Crystal  Space group  Case  Theory  Remark  Total energy per atom referenced to zero strain [meV/atom]  σ_uniaxial (tensile > 0) [GPa]
trigonal ordered W0.25Mo0.75S1.75Se0.25  P3m1  -4.5% axial strain in the [1-100] direction  GFN1-xTB (tight binding)  doubtful: it relaxed to a cell whose proportions differ from the given one's by over 8%  18.79  -7.819